compound; symmetry; system; method; remark; result
gold niobium telluride Au₃NbTe₄; #215; holes; HSE06 + SOC; -; "thermopower at 600 K for a doping level of 1e+18 cm⁻³ 509 μV K⁻¹; thermopower at 600 K for a doping level of 1e+19 cm⁻³ 314 μV K⁻¹; thermopower at 600 K for a doping level of 1e+20 cm⁻³ 146 μV K⁻¹; thermopower at 600 K for a doping level of 1e+21 cm⁻³ 78 μV K⁻¹"
manganese aluminum fluoride MnAlF₅; #63; -; r2SCAN+U; without LO-TO splitting; maximum zone-center phonon frequency (no LO-TO splitting) 733 cm⁻¹
SrCa2As2; P-3m1; at 300 K; r2SCAN+rVV10; -; "phonon frequency below which 50% of the heat is carried for a grain size of 100 nm 68 cm⁻¹; phonon frequency below which 90% of the heat is carried for a grain size of 100 nm 125 cm⁻¹"
O3-CrLiO₂; -; temperature: 600 K; r2SCAN+U; -; "median group velocity of heat-carrying phonons along the direction of highest thermal conductivity 3.9 km s⁻¹; median lifetime of the phonons responsible for heat conduction along the easiest heat-flow direction 1.2 ps"